We ran optB88-vdW//rev-vdW-DF2 on SiH2 adsorbed on Ru(0001) (remark: the same calculation in rev-vdW-DF2 missed its lab check) and found that its energy of formation from SiH$_4$(g) and H$_2$(g) is -1.95 eV.

We ran rev-vdW-DF2 on CH$_2$C(O)CHC/Mo(110) (remark: this method missed its lab check) and found that its formation energy referenced to gas-phase CH$_4$, H$_2$O and H$_2$ is 2.43 eV.

When molecular O$_2$ at an interstitial site in a-InGaZnO$_4$ with a reduced density of 5.53 g/cm³ (site next to a void, relaxing at q = 0 to triplet O$_2$ with no O–metal bonds, Fermi level at the CBM, referenced to gas-phase O$_2$) is calculated with HISS (remark: a learned potential made the glass; not checked against measurements, and a related check on crystals missed; without dispersion; one site in one model), the energy required to form the defect in charge state -1 is -1.13 eV.